Simulation summary

Formula & Space group & System & measured & Theory & Remark & Result \\
\hline
tetragonal Ti$_{2}$ReB$_{2}$ & P4/mbm, tetragonal & - & - & optB88-vdW & - & density of states within about 0.4 eV of the Fermi level 0.297 states/eV per atom \\
NbMo2S6 & Cm & - & - & optB88-vdW & doubtful & density of states within about 0.4 eV of the Fermi level 0.353 states/eV per atom \\
tetragonal LaFeSi & P4/nmm, tetragonal & - & - & DFT-PBE & - & density of states within about 0.4 eV of the Fermi level 0.824 states/eV per atom \\
khatyrkite (Al$_{2}$Cu) & - & neutral vacancy on the Al sublattice (VAl), 24-atom host supercell & - & vdW-DF-C09 & - & density of states within about 0.4 eV of the Fermi level 0.370 states/eV per atom \\
cubic elemental tantalum & Im-3m, cubic & - & - & PW91 & - & density of states within about 0.4 eV of the Fermi level 1.324 states/eV per atom \\
alpha-sodium ferrite & R-3m, rhombohedral & - & NaFeO2 (β, Pna21): ordered moment = 4.2 μB (for Fe, 290 K) & DFT (LDA) & not the ground state & density of states within about 0.4 eV of the Fermi level 0.394 states/eV per atom; spin polarisation near the Fermi level -2.11 %; largest spin moment on one atom 4.118 μB \\
monoclinic W$_{2}$V$_{2}$S$_{5}$Te$_{3}$ & Cm, monoclinic & neutral vacancy on the vanadium sublattice (v$_\text{V}$) (site 2 of 2), 24-atom host supercell & - & DFT (r2SCAN) & - & density of states within about 0.4 eV of the Fermi level 0.459 states/eV per atom \\
lanthanum tritelluride & - & substitutional Se on the Te site (SeTe) (4-fold site) in a sheet, 1/24 substitution & - & DFT-PBEsol & doubtful: the cells may differ in a second way, such as a distortion that only some of them made, so their differences needn't come from the stated change & density of states within about 0.4 eV of the Fermi level 0.578 states/eV per atom \\
cubic Mg$_{3}$Ni$_{20}$B$_{6}$ & Fm-3m, cubic & substitutional Co on the Ni site (CoNi) (14-fold site), 1/20 substitution & - & DFT (r2SCAN) & doubtful & density of states within about 0.4 eV of the Fermi level 0.659 states/eV per atom; spin polarisation near the Fermi level -10.26 % \\
trigonal WMoAl$_{10}$ & P312, trigonal & - & - & DFT-PBE & - & density of states within about 0.4 eV of the Fermi level 0.190 states/eV per atom \\
trigonal SnSi$_{3}$Ge$_{4}$ & P3m1, trigonal & - & - & DFT (r2SCAN) & - & density of states within about 0.4 eV of the Fermi level 0.077 states/eV per atom \\
tetragonal Ta$_{4}$Co$_{8}$Al$_{3}$Ag & I4/mmm, tetragonal & - & - & DFT-PBE & - & density of states within about 0.4 eV of the Fermi level 0.732 states/eV per atom; spin polarisation near the Fermi level 19.48 %; largest spin moment on one atom 0.652 μB; energy of mixing from TaCo2Ag and TaCo2Al in the P4/mmm structure -4.049 meV/atom \\